{"formula": "Al₅Cu", "sg": "P4/mmm", "xc": "rMS-RPBEl", "remark": "doubtful", "electronic density of states near the Fermi level (within about 0.2 eV) [states/eV per atom]": 0.332}
{"formula": "Ga₂FeTe₄", "sg": "P4̄2m", "case": "uniaxial ε_[001] = -3.6%, ε⊥ = 0", "xc": "WC", "remark": "not the ground state", "electronic density of states near the Fermi level (within about 0.2 eV) [states/eV per atom]": 0.348, "DOS spin polarization near EF [%]": -72.68, "max. atomic spin moment ms [μ_B]": 3.023}
{"formula": "B19 PtV", "sg": "Pmma", "case": "uniaxially strained by +1.5% along [001]", "xc": "v2-sregTM", "electronic density of states near the Fermi level (within about 0.2 eV) [states/eV per atom]": 1.029, "Fermi-surface average of vF [10⁵ m/s]": 3.121}
{"formula": "InTiHf₃", "sg": "Imm2", "case": "uniaxially strained by +2% along [100]", "xc": "LDA", "electronic density of states near the Fermi level (within about 0.2 eV) [states/eV per atom]": 1.128, "energy relative to the unstrained structure [meV atom⁻¹]": 0.948, "σ_uniaxial (tensile > 0) [GPa]": 1.145}
{"formula": "Zr3TiBi2As2", "sg": "P3m1", "xc": "r2SCAN-L", "electronic density of states near the Fermi level (within about 0.2 eV) [states/eV per atom]": 0.352}
{"formula": "In2GaSb3", "sg": "P3m1", "xc": "vdW-DF-cx", "electronic density of states near the Fermi level (within about 0.2 eV) [states/eV per atom]": 0.044}
{"formula": "MgVN2", "sg": "R-3m", "xc": "r2SCAN+D3(BJ)-ATM", "electronic density of states near the Fermi level (within about 0.2 eV) [states/eV per atom]": 0.598, "Fermi-surface average of vF [10⁵ m/s]": 2.926}
{"formula": "SnAg₂BeTe₄", "sg": "I4̄2m", "case": "applied [100]–[001] shear of +1.5%", "xc": "LDA", "electronic density of states near the Fermi level (within about 0.2 eV) [states/eV per atom]": 0.203}
{"formula": "Hf₃C₂", "sg": "P3̄m1", "case": "in the Sc₃C₂ lattice", "xc": "r2SCAN+SOC", "electronic density of states near the Fermi level (within about 0.2 eV) [states/eV per atom]": 0.672}
{"formula": "ordered Ba₀.₅Ca₀.₅IrGe₃", "sg": "Amm2", "case": "under 3 GPa", "xc": "SG4", "electronic density of states near the Fermi level (within about 0.2 eV) [states/eV per atom]": 0.360}
{"formula": "In₃Sc₂La", "sg": "P4/mmm", "xc": "r²SCAN", "electronic density of states near the Fermi level (within about 0.2 eV) [states/eV per atom]": 0.592}
{"formula": "C40 VSi₂", "case": "uniaxially strained by -1.2% along [112̄0]", "xc": "WC", "electronic density of states near the Fermi level (within about 0.2 eV) [states/eV per atom]": 0.586}
{"formula": "Zn₂PdMg₃", "sg": "P4/mmm", "xc": "HSE12+SOC", "electronic density of states near the Fermi level (within about 0.2 eV) [states/eV per atom]": 0.252}
{"formula": "Cu₃AuY₂", "sg": "P4mm", "xc": "LAK", "electronic density of states near the Fermi level (within about 0.2 eV) [states/eV per atom]": 0.359}
{"formula": "AlMn", "sg": "Pm3̄m", "xc": "M06-SX", "electronic density of states near the Fermi level (within about 0.2 eV) [states/eV per atom]": 0.203, "DOS spin polarization near EF [%]": -45.22, "max. atomic spin moment ms [μ_B]": 3.836, "measured": "AlMn (τ, P4/mmm): ordered moment 1.94 μB (for Mn)"}
{"formula": "ScYSi₂", "sg": "Amm2", "case": "in the YScGe₂ lattice", "xc": "HSE", "electronic density of states near the Fermi level (within about 0.2 eV) [states/eV per atom]": 0.446, "Fermi-surface average of vF [10⁵ m/s]": 5.286}
{"formula": "PdHf₅", "sg": "P4/mmm", "xc": "r2SCAN-L", "electronic density of states near the Fermi level (within about 0.2 eV) [states/eV per atom]": 1.036}
{"formula": "Au2GeSb", "sg": "R-3m", "xc": "MS-B86bl", "electronic density of states near the Fermi level (within about 0.2 eV) [states/eV per atom]": 0.421, "Fermi-surface average of vF [10⁵ m/s]": 10.88}
{"formula": "Pb₂Si₃", "sg": "R3̄m", "xc": "r²SCAN", "electronic density of states near the Fermi level (within about 0.2 eV) [states/eV per atom]": 0.052}
{"formula": "HfTiZnIn", "sg": "P4mm", "case": "+2.4% biaxial strain in the (001) plane", "xc": "LDA", "electronic density of states near the Fermi level (within about 0.2 eV) [states/eV per atom]": 0.943, "Fermi-surface average of vF [10⁵ m/s]": 2.461, "energy relative to the unstrained structure [meV atom⁻¹]": 7.181, "average in-plane stress (σxx + σyy)/2 (tensile > 0) [GPa]": 1.931}
{"formula": "TaW2MoN4", "sg": "Pmm2", "xc": "SCAN", "electronic density of states near the Fermi level (within about 0.2 eV) [states/eV per atom]": 0.407}
{"formula": "MoVC₂", "sg": "R3m", "case": "in the TiMoC₂ lattice", "xc": "mBEEF", "electronic density of states near the Fermi level (within about 0.2 eV) [states/eV per atom]": 0.528, "Fermi-surface average of vF [10⁵ m/s]": 3.501}
{"formula": "Co₂LaB₂", "sg": "I4/mmm", "xc": "r2SCAN+SOC", "electronic density of states near the Fermi level (within about 0.2 eV) [states/eV per atom]": 0.409}
{"formula": "TaZr", "sg": "P4/nmm", "xc": "GGA-PBEsol", "electronic density of states near the Fermi level (within about 0.2 eV) [states/eV per atom]": 1.318, "Fermi-surface average of vF [10⁵ m/s]": 4.037, "Voigt–Reuss–Hill shear modulus [GPa]": 47.70, "E_Hill [GPa]": 127.4, "elastic modulus C11 [GPa]": 204.3, "elastic modulus C12 [GPa]": 88.35}